First-principles data

Within r2SCAN+rVV10, orthorhombic BaTiO₃ (010) on Al₂TiO₅ (010) is found to have an interface separation energy of 1.35 J/m^2, a shortest nearest-neighbor distance across the interface of 1.84 angstrom and a potential step due to the interface dipole of -1.68 eV.
rhombohedral MoS₂ (0001) on CaPtO₃ (010) was studied in r2SCAN+rVV10, where its interface separation energy equals 0.710 J/m^2, its shortest nearest-neighbor distance across the interface equals 2.82 angstrom and its potential step due to the interface dipole equals 2.83 eV.
K(110) on La2O3(0001) (A-type sesquioxide structure) was studied in r2SCAN+rVV10 (remark: this method failed a lab check: a work of adhesion's change between two substrates), where its work of interfacial separation per unit area equals 0.230 J/m^2, its work of adhesion (capped at twice the metal surface energy) equals 0.233 J/m^2 and its wetting angle equals 40.5 degrees.
Rh(111) on Sc2O3(110) (bixbyite structure) was studied in r2SCAN+rVV10 (remark: this method failed a lab check: a work of adhesion's change between two substrates), where its work of interfacial separation per unit area equals 1.57 J/m^2, its work of adhesion (capped at twice the metal surface energy) equals 1.57 J/m^2 and its wetting angle equals 114 degrees.